{"compound": "monoclinic hafnium oxide", "space_group": "P21/c", "system": "H_i–Al_Hf, charge -1, spin 1/2, about C1 symmetry, nucleus: O with 4 Hf at 2.13 to 2.24 Å, 3.87 Å from the atom with the most spin", "method": "r2SCAN on HSE06 geometries", "remark": "this charge is never the stable one; in a test radical the isotropic part was over 25% off the all-electron value", "isotropic hyperfine interaction with the oxygen-17 nucleus [MHz]": -4.93, "anisotropic part b of the ¹⁷O hyperfine interaction (A∥ = a_iso + 2b) [MHz]": -3.62}
{"compound": "alpha-quartz SiO2", "space_group": "P3221", "system": "As on Si's site next to B on Si's site, charge +1, spin 1/2, about C1 symmetry, nucleus: O with 1 B at 1.45 Å and 1 Si at 1.65 Å, 2.2 Å from the atom with the most spin", "method": "PBEsol on HSE06 geometries", "remark": "HSE06, which gave the structure, may spread the hole too far", "isotropic hyperfine interaction with the oxygen-17 nucleus [MHz]": -14.7, "anisotropic part b of the ¹⁷O hyperfine interaction (A∥ = a_iso + 2b) [MHz]": -53.5, "¹⁷O quadrupolar coupling constant CQ [MHz]": 7.42, "net spin within the atom's Voronoi cell [electrons]": 0.336}